{"compound": "gas-phase release of a singly charged chlorine cation from SbO2Cl⁺ to form SbO2", "method": "ωB97M-V//ωB97X-D3(BJ)", "remark": "not checked against measurements", "dissociation energy at 0 K [eV]": 4.52}
{"compound": "gas-phase dissociation WCl5(NEtMe)⁻ → WCl5 + NEtMe⁻", "method": "ωB97M-V//ωB97X-D3(BJ)", "remark": "not checked against measurements; far from the other functionals", "dissociation energy at 0 K [eV]": 5.27}
{"compound": "gas-phase dissociation AlH(nBu)⁻ → Al(nBu) + H⁻", "method": "ωB97M-V//ωB97X-D3(BJ)", "remark": "not checked against measurements", "dissociation energy at 0 K [eV]": 2.18}
{"compound": "gas-phase dissociation Ni(CO)3(PMe3)⁺ → Ni(CO)2(PMe3)⁺ + CO", "method": "ωB97M-V//ωB97X-D3(BJ)", "remark": "not checked against measurements; far from the other functionals; the double hybrid and the other functionals disagree", "dissociation energy at 0 K [eV]": 0.71}